DFT results

NiAl (CsCl prototype), Σ5 (210)[001] symmetric tilt GB, Ni on Al site, substituting for Al 1.9 Å from the boundary plane, one antisite atom per 0.73 nm² | r²SCAN (remark: not checked against measurements) | segregation energy relative to a substitutional site in bulk NiAl (negative = favorable segregation) -0.21 eV